Calculated properties

unsupported 8-cation-layer ZrO2 (-101) slab cleaved from the monoclinic P21/c phase, with 3 adsorbed NH3 per face in a 35 Å² surface unit cell by r²SCAN+rVV10 (remark: not checked against measurements; the lowest empty level may be a vacuum state; sensitive to the arrangement of H; the k-mesh can miss a band edge) -> electron affinity averaged over both surfaces 0.58 eV
unsupported 8-cation-layer HfO2 (-101) slab cleaved from the monoclinic P21/c phase, with 3 adsorbed NH3 per face in a 35 Å² surface unit cell by r²SCAN+rVV10 (remark: not checked against measurements; some molecules are loosely bound and turn easily; sensitive to the arrangement of H; the k-mesh can miss a band edge) -> E_ea relative to the bulk conduction-band edge (mean of both sides) 0.17 eV